Simulation summary

According to r2SCAN+rVV10, the reaction MoCl5 → MoCl4* + Cl* at a full inhibitor layer of (dimethylamino)trimethylsilane (bound by SiMe3(NMe2) → SiC5H14N* + ½ H2; 1.9 per nm²) on pristine Cu(110) (simulation cell cross-section 1.08 nm²) (remark: an unconfirmed saddle; the inhibitors move aside, over an unknown barrier) has a reacting Mo-Cl distance at the transition state of 4.41 Å, a reacting Mo-Cu distance at the transition state of 2.75 Å and a reacting Cl-Cu distance at the transition state of 3.18 Å. According to r2SCAN+rVV10, the reaction MoO2Cl2 → MoO2Cl* + Cl* at a full inhibitor layer of hexanethiol (bound by HexSH → C6H13S* + ½ H2; 5.9 per nm²), less one molecule per cell, on pristine Mo(110) (simulation cell cross-section 1.54 nm²) (remark: the inhibitors move aside, over an unknown barrier; the reference layer relaxed to a lower form) has a reacting Mo-Cl distance at the transition state (shorter of two) of 2.58 Å, a reacting Mo-Cl distance at the transition state (longer of two) of 3.21 Å and a reacting Mo-Mo distance at the transition state of 2.80 Å. At the r2SCAN+rVV10 level, the reaction MoO2Cl2 → MoO2Cl* + Cl* at a full inhibitor layer of aniline (bound by aniline → aniline*; 1.3 per nm²), less one molecule per cell, on pristine Ir(111) (simulation cell cross-section 1.59 nm²) (remark: an unconfirmed saddle) shows a reacting Mo-Cl distance at the transition state of 2.48 Å, a reacting Mo-Ir distance at the transition state of 2.61 Å and a reacting Cl-Ir distance at the transition state of 3.49 Å. According to r2SCAN+rVV10, the reaction MoO2Cl2 → MoO2Cl* + Cl* at a full inhibitor layer of pyridine (bound by pyridine → C5H4N* + ½ H2; 4.2 per nm²), less one molecule per cell, on pristine Pt(111) (simulation cell cross-section 1.67 nm²) has a reacting Mo-Cl distance at the transition state of 2.56 Å, a reacting Mo-Pt distance at the transition state of 2.53 Å and a reacting Cl-Pt distance at the transition state of 3.44 Å. According to r2SCAN+rVV10, the reaction MoCl5 → MoCl4* + Cl* at a full inhibitor layer of octylphosphonic acid (bound by OctPO3H2 → PC8H18O3* + ½ H2; 5.0 per nm²), less one molecule per cell, on pristine TiN(100) (simulation cell cross-section 1.78 nm²) (remark: an unconfirmed saddle) has a reacting Mo-Cl distance at the transition state of 3.13 Å and a reacting Cl-Ti distance at the transition state of 3.73 Å. According to r2SCAN+rVV10, the reaction MoCl5 → MoCl4* + Cl* at a full inhibitor layer of aniline (bound by aniline → C6H6N* + ½ H2; 4.0 per nm²), less one molecule per cell, on ruthenium (0001) surface with an ordered (2×2) oxygen adlayer in hcp hollows at 1/4 monolayer coverage (simulation cell cross-section 1.76 nm²) has a reacting Mo-Cl distance at the transition state of 3.79 Å, a reacting Mo-O distance at the transition state of 1.95 Å and a reacting Cl-Ru distance at the transition state of 2.38 Å. At the r2SCAN+rVV10 level, the reaction MoCl5 → MoCl4* + Cl* at a full inhibitor layer of imidazole (bound by imidazole → C3H3N2* + ½ H2; 6.1 per nm²) on pristine W(110) (simulation cell cross-section 1.48 nm²) (remark: the inhibitors move aside, over an unknown barrier) shows a reacting Mo-Cl distance at the transition state of 2.66 Å and a reacting Cl-W distance at the transition state of 2.95 Å. At the r2SCAN+rVV10 level, the reaction MoCl5 → MoCl4* + Cl* at a full inhibitor layer of trimethoxy(propyl)silane (bound by Si(nPr)(OMe)3 → SiC6H15O3* + ½ H2; 1.4 per nm²), less one molecule per cell, on bare Co(0001) (1.47 nm² cell) (remark: an unconfirmed saddle) shows a reacting Mo-Cl distance at the transition state of 3.01 Å and a reacting Cl-Co distance at the transition state of 3.37 Å.